First-principles data

At the DD-RSH-CAM level, Cd_Hf in ordered Hf0.5Zr0.5O2 [P-1] (atomically ordered alloy) (remark: this charge state isn't settled) shows a distance from the Cd atom to its nearest neighbour, O (charge -2) of 2.17 Å and a displacement of the Cd atom from the lattice site (charge -2) of 0.08 Å.